compound  space group  system  functional  remark  result
Sb₂Te₃  #12  Sb vacancy (VSb), Wyckoff position 4i (0.02, 0, 0.29)  HSE06  -  ε(+/-) − Ev 0.27 eV; Ec − ε(+/-) 0.25 eV; ε(-/3-) − Ev 0.28 eV; Ec − ε(-/3-) 0.24 eV
GaO₅SrTa  #15  W dopant on a Ta site (WTa), optimal growth conditions for forming the defect  r2SCAN with HSE06 band edges  -  energy of defect formation with the Fermi level at the gap centre -0.32 eV
AuGaMg₆  #139  -  r2SCAN  -  main component Vzz of the EFG tensor at Au -5.44 ×10²¹ V/m²; gold electric field gradient (EFG) asymmetry parameter 0.00; magnitude of the Au quadrupole coupling constant 71.9 MHz; highest nuclear quadrupole resonance frequency of gold 36.0 MHz
InIrNbRh  #119  193Ir Mössbauer spectroscopy  r2SCAN  -  QS(Ir) -0.94 mm/s; main component Vzz of the EFG tensor at Ir -6.13 ×10²¹ V/m²; iridium electric field gradient (EFG) asymmetry parameter 0.00
Fe₂MoNi  #123  -  r2SCAN + SOC  -  m_orb(Mo) for M ∥ c 0.010 μ_B; m_orb(Fe) for M ∥ c 0.044 μ_B; m_orb(Ni) for M ∥ c 0.036 μ_B; Mo orbital moment for magnetization along the a axis 0.002 μ_B
MnRuSe₂  #115  -  r2SCAN+rVV10  -  rms thermal displacement of Mn atoms parallel to c at 298 K 0.126 angstrom; root-mean-square displacement of manganese perpendicular to the c axis at 298 K 0.080 angstrom; rms thermal displacement of Ru atoms parallel to c at 298 K 0.120 angstrom; root-mean-square displacement of ruthenium perpendicular to the c axis at 298 K 0.080 angstrom; rms thermal displacement of Se atoms parallel to c at 298 K 0.109 angstrom; root-mean-square displacement of selenium perpendicular to the c axis at 298 K 0.101 angstrom
BaMgO₂  #63  Cl dopant on an O site (ClO), 4c position, (x, y, z) = (0, 0.69, 0.25), growth chemical potentials minimizing the defect's E_form  r2SCAN with HSE06 band edges  further charges may be stable  energy of defect formation with the Fermi level at the gap centre 0.16 eV
Fe3RhPd4  Pmma  -  r2SCAN + SOC  -  MAE per unit volume 0.51 MJ/m³; MAE 0.12 meV per magnetic atom; anisotropy field Ba 1.0 T; magnetic hardness parameter κ 0.64; theoretical maximum energy product 305 kJ/m³
Mg2MnN2  C2/m  -  r2SCAN  -  min. magnon speed 18 km s⁻¹
monoclinic O₂Zr  -  W at an interstitial site (Wᵢ), optimal growth conditions for forming the defect  r2SCAN with HSE06 band edges  further charges may be stable  formation energy at the VBM for charge state 0 6.72 eV
AuLa₅Ru₂  #140  197Au Mössbauer spectroscopy  r2SCAN  -  QS(Au) -1.12 mm/s; main component Vzz of the EFG tensor at Au -10.6 ×10²¹ V/m²; gold electric field gradient (EFG) asymmetry parameter 0.00
AgMoO₈S₂  #12  -  HSE06  -  magnitude of the largest Mo magnetic moment within atomic spheres 1.77 μ_B
LaO₄Ta  #36  W dopant on a Ta site (WTa)  r2SCAN with HSE06 band edges  further charges may be stable; The perfect crystal gains by a distortion that a defect or a carrier set off in another calculation, so it is probably unstable at 0 K, and these numbers are for the undistorted form  ε(+/0) − Ev 3.94 eV; donor ionization energy (+/0) 0.97 eV; acceptor ionization energy (0/-) 4.18 eV; Ec − ε(0/-) 0.73 eV
H₃NO₆Sr₂  #189  H vacancy (VH), in equilibrium with the host's decomposition products  r2SCAN with HSE06 band edges  -  formation energy at the VBM for charge state +1 -0.04 eV; formation energy at the VBM for charge state 0 1.00 eV; formation energy at the VBM for charge state -1 3.97 eV
BiCu₂O₃  #14  -  HSE06  -  magnitude of the largest Cu magnetic moment within atomic spheres 0.71 μ_B; magnitude of the largest O magnetic moment within atomic spheres 0.13 μ_B
FePd8Pt2  C2/m  -  r2SCAN  -  main component Vzz of the EFG tensor at Pt -3.40 ×10²¹ V/m²; platinum electric field gradient (EFG) asymmetry parameter 0.08